At the r2SCAN (VASP) level, Mn on Ga's site at the intrinsic stacking fault on (111) in GaAs in F-43m (charge -1, relative to its site in the bulk on the polar fault's lower-energy side) (remark: not checked against measurements; uncertain by about 0.005 eV from the potential step across the fault) shows an E_site at d = 0.4 Å from the fault center (cation-face side, hexagonal layer) of -0.025 eV, an E_site (hexagonal stacking, 2.9 Å from the fault midplane toward the anion face) of -0.024 eV, a site energy at 3.7 Å from the fault center toward the cation face (cubic stacking) of 0.001 eV and a site energy at 10.2 Å from the fault center toward the cation face (cubic stacking) of 0.002 eV. According to HSE06 on r2SCAN geometries (VASP), P_Ge at the ISF on the (111) plane in Ge in Fd-3m (charge 0, with its carrier, as in a heavily doped crystal, relative to its site in the bulk) (remark: not checked against measurements; the cell has little or no gap) has a relative energy of the site with local hexagonal stacking at a distance of 0.4 Å from the middle of the fault of -0.043 eV and a relative energy of the site with local hexagonal stacking at a distance of 2.9 Å from the middle of the fault of -0.022 eV. At the r2SCAN (VASP) level, In on Si's site at the double Shockley stacking fault (6,2) on (0001) in SiC in P63mc (4H polytype, Zhdanov numbers counted towards the Si face, charge -1, relative to its hexagonal site in the bulk on the polar fault's lower-energy side) (remark: not checked against measurements; uncertain by about 0.01 eV from the potential step across the fault) shows a relative defect energy ΔE at a cubic (k) site 0.9 Å from the fault mid-plane towards the anion-polar face of 0.222 eV, a site energy at 1.6 Å from the fault center toward the cation face (cubic stacking) of 0.155 eV, a relative defect energy ΔE at a cubic (k) site 3.5 Å from the fault mid-plane towards the anion-polar face of 0.286 eV, a site energy at 4.1 Å from the fault center toward the cation face (cubic stacking) of 0.084 eV and a site energy at 14.2 Å from the fault center toward the cation face (cubic stacking) of 0.035 eV. At the PBEsol on rescaled r2SCAN geometries (VASP) level, interstitial Cu at the intrinsic stacking fault on (111) in GaP in F-43m (charge +1, relative to its lowest site in the bulk on the polar fault's lower-energy side) (remark: not checked against measurements; uncertain by about 0.005 eV from the potential step across the fault) shows an E_site (0.3 Å from the fault midplane toward the anion face, neighbors: 3 P + 3 Ga) of 0.086 eV and a relative energy of the site coordinated by 4 P, 4.4 Å from the fault centre towards the anion-terminated face of -0.015 eV. At the HSE06 on r2SCAN geometries (VASP) level, Zr_Si at the ISF on the (111) plane in Si in Fd-3m (charge 0, relative to its site in the bulk) (remark: not checked against measurements; a lower structure may be missing) shows a relative energy of the site with local hexagonal stacking at a distance of 0.4 Å from the middle of the fault of -0.510 eV, a relative energy of the site with local hexagonal stacking at a distance of 2.8 Å from the middle of the fault of 0.011 eV and an E_site at d = 3.6 Å from the fault center (cubic layer) of -0.518 eV.